Simulation summary

With r2SCAN, we obtain for Hf2ZrTaFe8 (P3m1, trigonal) an avg. Bader vol. (Hf) of 14.3 Å^3, an avg. Bader vol. (Zr) of 13.6 Å^3, an avg. Bader vol. (Ta) of 17.1 Å^3 and an avg. Bader vol. (Fe) of 14.2 Å^3.
With r2SCAN+U, we obtain for Cs2KU2Si4O14 (P2/m) an avg. Bader vol. (Cs) of 36.7 Å^3, an avg. Bader vol. (K) of 18.2 Å^3, an avg. Bader vol. (U) of 16.5 Å^3, an avg. Bader vol. (Si) of 2.8 Å^3 and an avg. Bader vol. (O) of 17.4 Å^3.
With r2SCAN, we obtain for LaZnGa4 (P6/mmm, hexagonal) an avg. Bader vol. (La) of 23.2 Å^3, an avg. Bader vol. (Zn) of 15.8 Å^3 and an avg. Bader vol. (Ga) of 19.7 Å^3.
With r2SCAN, we obtain for CaGaAl (P63mc) an avg. Bader vol. (Ca) of 14.1 Å^3, an avg. Bader vol. (Ga) of 31.4 Å^3 and an avg. Bader vol. (Al) of 19.5 Å^3.
With r2SCAN, we obtain for Tm9Fe10Ge10 (Immm, orthorhombic) an avg. Bader vol. (Tm) of 15.6 Å^3, an avg. Bader vol. (Fe) of 14.2 Å^3 and an avg. Bader vol. (Ge) of 22.2 Å^3.
Calculations on La2TaNbN5 (Cmc2_1, orthorhombic) with r2SCAN yield an avg. Bader vol. (La) of 18.2 Å^3, an avg. Bader vol. (Ta) of 11.2 Å^3, an avg. Bader vol. (Nb) of 10.9 Å^3 and an avg. Bader vol. (N) of 13.6 Å^3.
With r2SCAN, we obtain for V2CoRh (P4/mmm) an avg. Bader vol. (V) of 10.0 Å^3, an avg. Bader vol. (Co) of 13.8 Å^3 and an avg. Bader vol. (Rh) of 16.8 Å^3.
Calculations on Mg4Rh2AlSi (P-6m2) with r2SCAN yield an avg. Bader vol. (Mg) of 6.6 Å^3, an avg. Bader vol. (Rh) of 38.9 Å^3, an avg. Bader vol. (Al) of 11.5 Å^3 and an avg. Bader vol. (Si) of 21.4 Å^3.
With r2SCAN+rVV10, we obtain for C5H11Cl2N3 (P21) an avg. Bader vol. (C) of 9.0 Å^3, an avg. Bader vol. (H) of 4.5 Å^3, an avg. Bader vol. (N) of 13.3 Å^3 and an avg. Bader vol. (Cl) of 35.1 Å^3.
Calculations on SrPtZn2Al (Imm2) with r2SCAN yield an avg. Bader vol. (Sr) of 18.5 Å^3, an avg. Bader vol. (Pt) of 31.4 Å^3, an avg. Bader vol. (Zn) of 19.1 Å^3 and an avg. Bader vol. (Al) of 12.4 Å^3.
With r2SCAN, we obtain for Fe3Ga (I4/mmm) an avg. Bader vol. (Fe) of 11.9 Å^3 and an avg. Bader vol. (Ga) of 13.0 Å^3.
With r2SCAN, we obtain for MnPd6Cu (P4/mmm, tetragonal) an avg. Bader vol. (Mn) of 10.7 Å^3, an avg. Bader vol. (Pd) of 15.7 Å^3 and an avg. Bader vol. (Cu) of 11.3 Å^3.
Calculations on CaHf4N5 (R-3m, rhombohedral) with r2SCAN yield an avg. Bader vol. (Ca) of 11.4 Å^3, an avg. Bader vol. (Hf) of 11.0 Å^3 and an avg. Bader vol. (N) of 13.1 Å^3.
With r2SCAN, we obtain for Y2Cu2Se (R-3m, rhombohedral) an avg. Bader vol. (Y) of 16.3 Å^3, an avg. Bader vol. (Cu) of 20.0 Å^3 and an avg. Bader vol. (Se) of 33.0 Å^3.
With r2SCAN, we obtain for Sr2Rh2P (C2/c, monoclinic) an avg. Bader vol. (Sr) of 19.4 Å^3, an avg. Bader vol. (Rh) of 24.8 Å^3 and an avg. Bader vol. (P) of 21.7 Å^3.
Calculations on Ba2Ag4ZnGa3 (P-4m2, tetragonal) with r2SCAN yield an avg. Bader vol. (Ba) of 26.8 Å^3, an avg. Bader vol. (Ag) of 24.6 Å^3, an avg. Bader vol. (Zn) of 18.9 Å^3 and an avg. Bader vol. (Ga) of 21.0 Å^3.